Calculated properties

Si_2Ge≡Ge• dangling bond with added F, near the SiO2/relaxed Si0.75Ge0.25(001) interface, 0.9 Å into the Si0.75Ge0.25 from interface 1 by hybrid DFT (HSE06) (remark: one site in one model; the site was built around H, so may be tight; a lower structure may be missing; not checked against measurements) → reaction energy ΔE of passivation by atom exchange with F2 molecules, for a Fermi level in the middle of the Si0.75Ge0.25 band gap (ΔE < 0 if exothermic) -4.04 eV, passivation reaction energy (negative if exothermic) from HF, releasing 1/2 H2, Fermi level at mid-gap of Si0.75Ge0.25 -1.14 eV
oxygen vacancy with an added fluorine atom near the interface of amorphous Al2O3 deposited on β-Ga2O3(-201), 0.7 Å into the amorphous Al2O3 from interface 2 by HISS (remark: one site in one model; a lower structure may be missing; not checked against measurements) → passivation reaction energy (negative if exothermic) exchanging atoms with F2 molecules (Fermi level at mid-gap of β-Ga2O3) -3.87 eV, passivation reaction energy (negative if exothermic) from HF, releasing 1/2 H2 (Fermi level at mid-gap of β-Ga2O3) -0.83 eV
O vacancy with 2 added F atoms near the amorphous HfO2/amorphous SiO2 interface, 0.8 Å into the amorphous SiO2 from interface 1 by HISS (remark: one site in one model; not checked against measurements) → passivation reaction energy referenced to F2 molecules, with the Fermi level at mid-gap of amorphous HfO2 (negative = exothermic) -7.84 eV, ΔE for passivation by 2 HF with H2 released, negative if exothermic, EF at mid-gap of a-HfO2 -1.76 eV
missing oxygen atom with 2 added fluorine atoms near the GaN(0001)/Al2O3 interface, 1.1 Å into the amorphous Al2O3 from interface 2, the N face, (000-1), of GaN against Al2O3 by hybrid DFT (HSE06) (remark: one site in one model; the defect moves or rebonds away from this site; not checked against measurements) → reaction energy ΔE of passivation by atom exchange with F2 molecules, for a Fermi level in the middle of the GaN band gap (ΔE < 0 if exothermic) -8.69 eV, passivation reaction energy (negative if exothermic) from 2 HF, releasing H2 (Fermi level at mid-gap of GaN) -2.88 eV
an O vacancy with added F near the interface of HfO2 on Si(001), 1.1 Å into the amorphous HfO2 from interface 1, the upper (001) face of Si against HfO2 by HISS (remark: one site in one model; not checked against measurements) → passivation reaction energy referenced to molecular F2 (EF at Si mid-gap, negative = exothermic) -5.08 eV, energy change on passivation by HF, giving off 1/2 H2, with the Fermi level at the centre of the silicon band gap (negative if energy is released) -2.04 eV
near-interface F-decorated C_Si defect in the polar-face SiO2/4H-SiC stack, 0.8 Å into the 4H-SiC from interface 1, the Si face, (0001), of 4H-SiC against SiO2 by DFT (r2SCAN) (remark: one site in one model; not checked against measurements) → reaction energy ΔE for passivation with F2 molecules as the atom reservoir (ΔE < 0 if exothermic, EF at midgap in 4H-SiC) -4.50 eV, passivation energy using HF, liberating 1/2 H2, negative when exothermic, with EF at gap centre of 4H-SiC -1.68 eV
an S vacancy with added 2 F near the interface of amorphous HfO2 on monolayer MoS2, 1.5 Å into the monolayer MoS2 from interface 1 by HISS (remark: one site in one model; not checked against measurements) → passivation ΔE referenced to molecular F2, midgap Fermi level of single-layer MoS2, negative if exothermic -7.01 eV, passivation reaction energy (negative if exothermic) from 2 HF, releasing H2 (Fermi level at mid-gap of monolayer MoS2) -0.93 eV
N vacancy with added 2 F near the interface of pseudomorphic Al0.25Ga0.75N on GaN(0001), 1.0 Å into the Al0.25Ga0.75N from interface 1, the Ga face, (0001), of GaN against Al0.25Ga0.75N by HISS (remark: one site in one model; not checked against measurements) → reaction energy ΔE of passivation by atom exchange with F2 molecules, for a Fermi level in the middle of the GaN band gap (ΔE < 0 if exothermic) -7.23 eV, passivation reaction energy (negative if exothermic) from 2 HF, releasing H2 (Fermi level at mid-gap of GaN) -1.15 eV